Simulation summary

lithium zinc oxide Li₂Zn₄O₅ (I4̄, #82) by HSE06 -> calculated band gap 3.24 eV
sodium tungsten oxide NaW₃O₉ (P3̄m1, #164), wavelength: 633, thickness: 10 by r2SCAN -> b* -25, C*ab 26, integrated solar absorptance A_sol of an optically flat surface 53 %, visible light transmittance of a film 10 nm thick 97 %, spectral bandwidth of optical hyperbolicity 0.00 eV, variation of reflectance R with polarisation at 633 nm 0 points
platinum thorium telluride PtThTe (P4/nmm, #129) by PBE -> calculated band gap 0.00 eV
tungsten molybdenum boride WMoB₂ (Amm2, #38) by PBEsol with the coupling to phonons -> electronic specific heat coefficient γ 6.46 mJ/(mol K²)
Sc5N4S (R-3m) by PBEsol -> room-temperature resistivity 25.1 μΩ-cm
lithium zirconium nitride LiZr₂N₃ (C2/m, #12) by r2SCAN -> mean atomic volume 11.7 Å³ per atom
LaB6 (Pm-3m) by isotropic Eliashberg theory in PBEsol -> superconducting Tc within the isotropic approximation to Eliashberg theory 0.0 K [measured: superconducting temperature = 0.1 K (powder, high-purity)]
thallium antimonide TlSb (Fm3̄m, #225) by r2SCAN -> formation energy 0.17 eV/atom
CoVO4 (R-3) by r2SCAN+U -> density 4.00 g cm⁻³, decomposition energy (negative if stable) 125 meV/atom
intermetallic Sr₂Mg₁₇ (R3̄m, #166), wavelength: 350, thickness: 10 by PBEsol, from the optical spectrum -> Drude plasma frequency 4.00 eV
lutetium scandium rhodium carbide Lu₂ScRhC₄ (Immm, #71) by r2SCAN -> mean atomic volume 12.5 Å³ per atom
barium calcium gold telluride Ba₃Ca₂Au₂Te₂ (R3̄m, #166), species: O2 by r2SCAN+rVV10 -> energy release (−ΔE) on reactive uptake of O₂ 12.86 eV per molecule, first-step O₂ uptake by mass 0.7 %
BiBr₂F (Immm, #71) by HSE06 -> calculated minimum direct band gap 3.59 eV
Tl2NiMnO6 (P21/c) by r2SCAN+U -> formation energy -1.24 eV/atom
ruthenium bismuth iodide RuBi₄I₂ (I4/m, #87) by HSE06 -> calculated minimum direct band gap 1.11 eV
tetragonal Y₂Ge₂O₇ by HSE06 -> magnetization M 0.00 μ_B/atom
thorium titanium nitride Th₃Ti₂N₆ (I4/mmm, #139) by r2SCAN -> mean atomic volume 13.9 Å³ per atom
Tl3GaF6 (Fm-3m) by r2SCAN -> magnetization M 0.00 μ_B/atom
LiGe₂P₃ (Imm2, #44) by HSE06+D3 -> calculated band gap 1.01 eV
TcRhSi2 (Fm-3m) by r2SCAN -> mean atomic volume 12.7 Å³ per atom
lutetium thorium sulfide Lu₂ThS (R3̄m, #166) by r2SCAN -> decomposition energy (negative if stable) 22 meV/atom, N(EF) 0.82 per eV per atom
ZrTiRh (I4mm) by r2SCAN+rVV10 -> average C_abs/V of a small sphere in water (λ = 700–1350 nm) 3.9 μm² per μm³, average C_abs/V of a small sphere in water (λ = 400–700 nm) 12.3 μm² per μm³
AgNbO3 (R-3) by r2SCAN -> electron effective mass 1.65 m_0
tin niobium sulfide Sn₂NbS₂ (R3m, #160), wavelength: 633, thickness: 10 by r2SCAN -> a* -2, b* 7, C*ab 7, integrated solar absorptance A_sol of an optically flat surface 35 %, visible light transmittance of a film 10 nm thick 31 %, spectral bandwidth of optical hyperbolicity 0.09 eV